DFT results

Si dangling bond (backed by two O and one Si) with P in place of the Si near the interface of SiO2 on Si(001) (model 2), 0.9 Å into the amorphous SiO2 from interface 1
functional: HISS
remark: one site in one model; the defect moves or rebonds away from this site; not checked against measurements
passivation reaction energy (negative if exothermic) exchanging atoms with black P and Si (Fermi level at mid-gap of Si): 2.12 eV

a Si dangling bond (backed by three C) with P in place of the Si near the interface of Al2O3 on 4H-SiC(0001), 0.9 Å into the 4H-SiC from interface 1, the Si face, (0001), of 4H-SiC against Al2O3
functional: HSE06
remark: one site in one model; not checked against measurements
passivation reaction energy (negative if exothermic) exchanging atoms with black P and Si (Fermi level at mid-gap of 4H-SiC): -0.28 eV

P atom on the Si dangling-bond site, back-bonded to two Si and one O, near the HfSiO4/Si(001) interface, 0.7 Å into the Si from interface 1, the upper (001) face of Si against HfSiO4
functional: HISS
remark: one site in one model; not checked against measurements
passivation reaction energy (negative if exothermic) exchanging atoms with black P and Si (Fermi level at mid-gap of Si): -0.52 eV